Calculated properties

According to HSE06 hybrid DFT, trirutile-type Al₂TeO₆ has a calculated smallest valence-to-conduction band separation at the same k-point of 4.41 eV, a calculated SOC-corrected band gap of 4.41 eV, a volumetric mass density of 5.35 g/cm3 and an energy above the convex hull of competing phases of -124 meV/atom.

At the r2SCAN meta-GGA level, tetragonal Fe₃Pd₂ (I4/mmm, no. 139) (remark: the magnetic order is undecided) shows a net magnetic moment μ of 0.00 Bohr magnetons per atom.

At the r2SCAN meta-GGA level, the monoclinic Ag₂HgGeSeS₃ (111̄) surface (Cm, no. 8) shows a specific surface energy of 0.32 J m⁻².

According to HSE06 hybrid DFT, monoclinic HfNbO₃N (P2₁, no. 4) has a calculated smallest valence-to-conduction band separation at the same k-point of 3.94 eV, a calculated SOC-corrected band gap of 3.77 eV, a volumetric mass density of 8.29 g/cm3 and an energy above the convex hull of competing phases of 59 meV/atom.

According to r2SCAN meta-GGA, LaCuZnAs2 (P3m1) has a mean atomic volume of 21.2 A^3/atom.

At the G0W0@r2SCAN level, CuAuHg (F-43m) shows a G0W0 quasiparticle lifetime of electrons 2 eV above the Fermi level of 12.8 fs, an electron λ_inel (2 eV, G₀W₀) of 19.6 nm, an electron λ_inel (5 eV, G₀W₀) of 3.9 nm, a quasihole lifetime at 2 eV from one-shot GW of 20.4 fs and a hole IMFP at 2 eV (G0W0) of 2.8 nm.

According to r2SCAN+rVV10, InZr2Te4 (P2/m) has a volumetric mass density of 5.80 g/cm3, an energy above the convex hull of competing phases of 47 meV/atom, a cohesive energy E_c of 4.38 eV atom⁻¹ and a density of states at the Fermi energy of 0.39 per eV per atom.

According to r2SCAN meta-GGA, Ni2SnAs (Pmmn) has a mean atomic volume of 15.4 A^3/atom.

According to r2SCAN meta-GGA, the (310) surface of Co2Pt (Cmcm) has a vacuum work function of 4.94 eV.

According to r2SCAN meta-GGA, the (211) surface of NaLi3Be2F8 (Ima2) has a specific surface energy of 0.35 J m⁻².

At the r2SCAN meta-GGA level, trigonal LaSmO₂Te (P3m1, no. 156) (temperature: 300) shows a lattice thermal conductivity along the most conductive direction at 300 K (BTE, r2SCAN) of 8.01 W/m·K, an average lattice thermal conductivity κ_L at 300 K without isotope scattering (Boltzmann transport equation, r2SCAN) of 7.81 W/m·K, a four-phonon contribution to the total scattering rate of heat-carrying phonons at 300 K (BTE, r2SCAN) of 6.0 %, a thermal-conductivity-weighted median phonon mean free path at 300 K from r2SCAN BTE calculations of 30.6 nm, a κ_ph,a (300 K, r2SCAN BTE) of 7.41 W/m·K and a κ_L along b at 300 K (r2SCAN, phonon BTE) of 7.41 W/m·K.

At the r2SCAN meta-GGA level, tetragonal MgZnO₂ (I4₁/amd, no. 141) shows a net magnetic moment μ of 0.00 Bohr magnetons per atom.

At the phonons alone in r2SCAN, at 300 K level, orthorhombic Li₄B₃C₅ (Pmm2, no. 25) shows an electron λ_mfp (300 K, r2SCAN) of 33.2 nm.

According to strained cells' levels (r2SCAN, without spin-orbit coupling), tetragonal Zn₂SnSiAs₄ (I4̄2m, no. 121) (temperature: 900, bands: hse06, carriers: electrons, doping: 19) has an electron deformation potential of 4.1 eV.

According to r2SCAN+rVV10, the (11-20) surface of K2BaMo2O8 (R3m) has a specific surface energy of 0.53 J m⁻².

According to HSE06 hybrid DFT, calcite-type ScBO₃ has a calculated bandgap of 6.29 eV.